Computed values

[r²SCAN+rVV10] single Mo adatom on the Al(111) surface whose outermost layer is one-quarter Pb (remark: functionals disagree on its spin; the added element's arrangement is assumed): distance to the nearest Al atom (at the easiest hop's saddle) = 2.33 Å, height above the clean surface's outermost atom (at the easiest hop's saddle) = 0.25 Å, magnitude of its Hirshfeld spin moment (at the easiest hop's saddle) = 1.39 μB